DFT results

| Formula | Symmetry | System | Functional | Result |
|---|---|---|---|---|
| TaAsO | P2_1/c, monoclinic | - | DFT-PBEsol | heat of formation -1.30 eV atom⁻¹ |
| ZnSiN2 | R3m, rhombohedral | +2.4% biaxial strain in the (0001) plane | DFT-PBEsol | ε_⊥ (normal to the (0001) plane) -1.215 % |
| Cs3Rb2Br2I3 | I4/mmm | +0.8% uniaxial strain along [001] | DFT-PBEsol | average volume per atom 49.8 A^3/atom |
| TaNbP2O10 | Pm, monoclinic | - | DFT-HSE06 | computed lowest direct bandgap 3.576 eV |
| Sr2TiRuO6 | I4/m, tetragonal | - | DFT-r2SCAN | density of states within about 0.2 eV of the Fermi energy 0.209 states/eV per atom; spin polarization near the Fermi level -100 %; maximum local spin moment 1.463 μB |
| ordered MgS0.5Se0.5 | Ima2, orthorhombic | - | PW91 | ΔE vs. P-4m2 order 1.166 meV atom⁻¹ |
| TiHfCN | P4/mmm, tetragonal | - | MACE-MPA-0 (machine-learned potential) | average volume per atom 11.0 A^3/atom |
| SrNbO2Se | P4/mmm, tetragonal | - | AM05 | average volume per atom 17.2 A^3/atom |
| Ba2ZrPbO6 | P4/mmm, tetragonal | +2% uniaxial strain along [110], other dimensions held | DFT-PBEsol | elastic strain energy 4.214 meV atom⁻¹; uniaxial tensile stress (negative in compression) 4.697 GPa |
| Ta2MoCN2 | P-6m2 | - | PET-OMat-S (machine-learned potential) | average volume per atom 10.8 A^3/atom |
| FeRhPdNi | Pmmm, orthorhombic | - | LAK | total magnetic moment per atom 1.34 μ_B/atom |
| IrAuAg2 | Pmm2, orthorhombic | - | PET-OMat-S (machine-learned potential) | average volume per atom 16.8 A^3/atom |